DFT results

PET-MAD-S 1.6+D3(BJ) (machine-learned potential) predicts that HfZrSn6S16 (Cm) has a G_Hill of 21.17 GPa, a Young's modulus E in the Hill approximation of 53.34 GPa, a maximum zone-centre phonon frequency ω_max of the modelled cell of 371.9 cm-1, a mixing enthalpy with respect to P3m1 ZrSn3S8 and P3m1 HfSn3S8 of -0.378 meV atom⁻¹ and a Poisson's ratio (Voigt–Reuss–Hill average) of 0.260.
MVS gives a substitutional Li impurity at the Al site in tetragonal intermetallic Pt2CuAl (P4/mmm) (12.5% Li) a DOS within ~0.4 eV of EF of 0.231 states/eV per atom.
GGA-PBEsol predicts that a substitutional Hf impurity at the Ca site in tetragonal calcium rhodium germanide CaRh2Ge2 (I4/mmm) (1 in 5) has an energy of substitution of 1.34 eV.
GGA-PBEsol gives orthorhombic Pb6Te3SeS2 (Pmmm) (remark: doubtful: the gap is so narrow that the bands may be crossed or inverted) a theoretical E_gap of 0.05 eV.
vdW-DF3-opt1 gives monoclinic Cu2GeTe3 (Cm) a DOS within ~0.4 eV of EF of 0.250 states/eV per atom.
DFT-LDA predicts that a neutral Bi vacancy defect in tetragonal intermetallic CaBi (P4/mmm) (32-atom cell, Bi-rich) (remark: doubtful: it includes the strain energy of another functional's geometry) has an E_form of 1.31 eV.
BEEF-vdW predicts that a neutral Al vacancy defect (next to 6 Al, 1 Ir and 6 Pd) in rhombohedral intermetallic IrPd3Al4 (R3) (32-atom cell, from the pure elements) (remark: doubtful: it includes the strain energy of another functional's geometry) has an E_form of 2.26 eV.
PET-MAD-S 1.6 (machine-learned potential) gives Nb2Pt2Ag3Pd5 (Cm) a volume per atom of 15.9 A^3/atom.
HSE predicts that a neutral Mg vacancy defect in tetragonal magnesium ruthenium arsenide MgRuAs (P4/nmm) (24-atom cell, from the pure elements) (remark: doubtful: it includes the strain energy of another functional's geometry) has an E_form of 0.90 eV.
HSE03 gives P substituting for As in VPd5As (P4/mmm) (1 in 4) (remark: doubtful: the cells may be in different spin or electronic states, so their differences needn't come from the stated change) a DOS within ~0.4 eV of EF of 0.296 states/eV per atom, a spin polarization near the Fermi level of 40.22 %, a total spin magnetic moment of the cell of 8.81 Bohr magnetons and a largest local magnetic moment (spin contribution) of 2.188 Bohr magnetons.
HSE gives a neutral C vacancy defect (next to 6 W) in rhombohedral titanium tungsten carbide Ti2W2C3 (R3m) (28-atom cell) (remark: doubtful: the average over energy may be far from the value at the Fermi level itself, and can even change the other way) a DOS within ~0.4 eV of EF of 0.290 states/eV per atom.
MS-PBEl gives tetragonal Al4P2BiAs (I-4) an electron effective mass of 0.26 mₑ.